Calculated properties

DFT (PBEsol) run on cubic BaTiO₃, under biaxial strain of +0.75% in the (001) plane finished: energy relative to the unstrained cell = 1.339 meV/atom, mean in-plane stress, positive in tension = 2.544 GPa
DFT (r2SCAN) run on HfSiO4 in Fmmm, -0.8% uniaxial strain along [010] finished: electron effective mass = 0.75 electron masses
DFT (r2SCAN) run on VHfCN in P4/mmm, under biaxial strain of +2% in the (001) plane (remark: doubtful) finished: spin polarisation near the Fermi level = 61.92 %, largest spin moment on one atom = 1.554 μB
PET-OMAD-S (machine-learned potential) run on HfW₃C₄ in P4̄3m finished: formation energy = 0.29 eV per atom
PBE+D3(BJ) run on CaAg in Cmcm (remark: doubtful) finished: mean Fermi velocity = 5.426 10⁵ m/s
rev-vdW-DF2 run on HfPdTe₄ in P2/m finished: density of states within about 0.2 eV of the Fermi level = 0.467 states/eV per atom
optB88-vdW run on AuAlPt₂F₁₂ in P1̄ finished: calculated band gap = 0.92 eV
DFT (r2SCAN) run on CdCuGeSiO6 in R3 finished: density of states within about 0.2 eV of the Fermi level = 0.314 states/eV per atom, spin polarisation near the Fermi level = -100 %, largest spin moment on one atom = 0.640 μB